| compound | symmetry | system | method | result |
|---|---|---|---|---|
| Co₄PdAl₅ | P4/mmm | - | DFT (r2SCAN) | volume 12.0 Å³ per atom |
| La₄Ag₅Sb₇ | I4̄2m | - | r2SCAN+rVV10 | absorption of a small sphere in water (400 to 700 nm) 12 μm²/μm³; absorption of a small sphere in water (700 to 1350 nm) 5.9 μm²/μm³ |
| YRu₂Sb₂ | I4/mmm | Sb-121 Moessbauer spectrometry | DFT (r2SCAN) | isomer shift against InSb (Sb) 2.24 mm/s; quadrupole coupling (Sb) -6.06 mm/s; field gradient Vzz (Sb) 13.8 ×10²¹ V/m²; field gradient's asymmetry (Sb) 0.00 |
| Sr₂MgAu | R3m | - | DFT (r2SCAN) | field gradient Vzz (Mg) 2.07 ×10²¹ V/m²; field gradient's asymmetry (Mg) 0.00; quadrupole coupling size (Mg) 9.97 MHz; highest NQR line (Mg) 2.99 MHz |
| BaPb2Br6 | P-31m | - | r2SCAN+rVV10 | electron mass (in the ab plane) 0.49 m_e; electron mass (along c) 1.2 m_e |
| Li₃CrCl₆ | R3̄ | - | r2SCAN+U shifted to the HSE06 gap | refractive index at long wavelengths 1.80; electronic permittivity 3.23; refractive index at 589 nm 1.84; birefringence at long wavelengths 0.005; birefringence at 589 nm 0.006; Abbe number 25 |
| RaHfAs₂ | R3̄m | - | hybrid DFT (HSE06) | calculated band gap 0.00 eV |
| Ti6PdGe | Pm-3 | - | DFT (r2SCAN) | magnetisation 0.048 T; spin polarisation at Fermi level -14 % |
| PtAgBi₆ | R3̄ | - | r2SCAN+rVV10 | states at Fermi level with spin-orbit coupling 0.57 per eV per atom |
| Sr₃YFe₂O₈ | Cm | - | hybrid DFT (HSE06) | calculated band gap 1.12 eV |
| C₁₂H₂₄Al₂F₁₂N₂₄Zn₃ | R3̄ | - | r2SCAN+rVV10 | mean electron mass 20.00 electron masses |
| BiTiWO₆ | C2 | - | r2SCAN+U shifted to the HSE06 gap | calculated onset above band gap 0.27 eV; onset of direct absorption at 10 per μm 1.68 eV; direct absorption at 589 nm 3.9 per μm; efficiency of an ideal solar cell 0.5 μm thick by direct absorption 23.0 % |
| Ba₃GaAlGe₂ | Imm2 | - | DFT (r2SCAN) | width of hyperbolic range 0.25 eV; mean interband ε2 from 800 to 2500 nm 9.8 |
| Mo5Si3 | P63/mcm | - | DFT (r2SCAN) | states at the Fermi level per eV per atom of its element (Mo 4d) 1.22; states at the Fermi level per eV per atom of its element (Si 3p) 0.067 |
| C₉H₁₇NO₃ | P1̄ | - | r2SCAN+rVV10 | mean Bader charge (C) 0.32 e; mean Bader charge (H) 0.12 e; mean Bader charge (O) -1.22 e; mean Bader charge (N) -1.32 e |
| BaCuSbTe₃ | P2₁/m | - | r2SCAN+rVV10 | distance to the next valence band 0.23 eV |
| CaAg₂Ga₂ | P4/nmm | - | DFT (r2SCAN) | plasma frequency 6.26 eV; rms Fermi velocity 8.15 ×10⁵ m/s; resistivity times mean free path 10.6 ×10⁻¹⁶ Ω m²; lowest plasma frequency 5.54 eV; highest plasma frequency 6.60 eV; resistivity times mean free path along best axis 9.38 ×10⁻¹⁶ Ω m² |
| Rb₂NaSbCl₆ | P2₁/c | - | r2SCAN+rVV10 | nearest neighbours (Sb–Cl) 2.65 Å; nearest neighbours (Na–Cl) 2.73 Å; nearest neighbours (Rb–Cl) 3.27 Å |
| La₆Ag₅Zn | Immm | - | DFT (r2SCAN) | absorption of a small sphere in water (400 to 700 nm) 27 μm²/μm³; absorption of a small sphere in water (700 to 1350 nm) 7.1 μm²/μm³ |
| Bi2NbO5F | Pca21 | - | DFT (r2SCAN) | electrons per atom (filled shells, Bi 6s) 1.8; band centre from the valence band top (filled shells, Bi 6s) -8.41 eV; electrons per atom (filled shells, Bi 6p) 1.3; band centre from the valence band top (filled shells, Bi 6p) -3.80 eV; electrons per atom (filled shells, Nb 4d) 2.5; band centre from the valence band top (filled shells, Nb 4d) -3.81 eV |
| Sn4AsSe6 | Cc | - | r2SCAN+rVV10 | states at Fermi level with spin-orbit coupling 0.39 per eV per atom |
| RhPt₇Bi₂Sb₂ | I4/mmm | - | DFT (r2SCAN) | field gradient Vzz (Sb) -20.1 ×10²¹ V/m²; field gradient's asymmetry (Sb) 0.00; quadrupole coupling size (Sb) 264 MHz; highest NQR line (Sb) 79.2 MHz |
| Eu₂CuS₃ | Pnma | - | DFT (r2SCAN) | calculated band gap 0.00 eV |
| Rb₃K₂ReO₆ | C2/m | - | DFT (r2SCAN) | distance to the next valence band 0.00 eV |
| PaON | Pnma | - | DFT (r2SCAN) | mean Bader basin volume (Pa) 15.3 Å³; mean Bader basin volume (O) 11.4 Å³; mean Bader basin volume (N) 12.8 Å³ |
| SrScSi₄N₇ | P6₃mc | - | GW (G0W0 from r2SCAN) | calculated band gap 4.98 eV |
| Sr₂Pd₂Sb₃ | Cmcm | - | r2SCAN+rVV10 | colour CIELAB (L*) 74; colour CIELAB (a*) -1; colour CIELAB (b*) 8; colour CIELAB (C*) 8 |
| Rb₂AgYCl₆ | P2₁/c | - | r2SCAN+rVV10 | mean Bader basin volume (Rb) 28.3 Å³; mean Bader basin volume (Ag) 19.0 Å³; mean Bader basin volume (Y) 13.7 Å³; mean Bader basin volume (Cl) 32.7 Å³ |
| Ba₆AuIn | R3̄ | - | DFT (r2SCAN) | calculated band gap with spin-orbit coupling 0.00 eV |
| Ca5Al6O14 | Cmc21 | - | DFT (r2SCAN) | mean electron mass 0.46 electron masses |
| Ca₃AsP₂ | P6̄2m | - | r2SCAN+rVV10 shifted to the HSE06 gap | refractive index at long wavelengths 2.79; electronic permittivity 7.77; refractive index at 589 nm 3.29; birefringence at long wavelengths 0.745; birefringence at 589 nm 1.268; onset of direct absorption at 1 per μm 1.91 eV |
| C₁₀H₆Cd₂Cl₄CuN₄O₄ | C2/c | - | r2SCAN+rVV10 | electrons per atom (filled shells, Cu 3d) 9.2; band centre from the valence band top (filled shells, Cu 3d) -2.43 eV; electrons per atom (filled shells, Cd 4d) 10; band centre from the valence band top (filled shells, Cd 4d) -7.14 eV; electrons per atom (filled shells, C 2p) 2.2; band centre from the valence band top (filled shells, C 2p) -5.98 eV |